Calculated properties

a single Ti adatom on Pt(111) under 3% of biaxial compression by r²SCAN+rVV10 (remark: the program warned about an electronic state) → shortest distance to an Pt atom at the transition state of the lowest-barrier hop 2.28 Å, adatom height at the transition state of the easiest hop, relative to the clean surface's outermost atom 1.75 Å, Bader charge at the transition state for the most favourable hop 1.47 e, abs(μ_spin) on the adatom (Hirshfeld, easiest-hop saddle) 0.00 Bohr magnetons